First-principles data

We ran r2SCAN+rVV10 on a loss peak (mostly the O-H stretch of weakly hydrogen-bonded OH bonded to Si) in the infrared difference spectrum (after less before, reacting groups only, field normal to the surface, 20 cm-1 line width) of the step O-SiMe3* + BCl3 → O-BCl2* + SiMe3Cl (earlier: SiMe3(NMe2) binds at O-H and loses NMe2 as HNMe2) on hydroxylated (101) face of α-cristobalite SiO₂ with 4.9 OH nm⁻² present as single silanols (supercell cross-section 1.6 nm²) (remark: not checked against measurements; the product may have lower forms) and found that its equivalent single-line IR intensity of the bleach (peak-height basis, per cell) is 45 km/mol.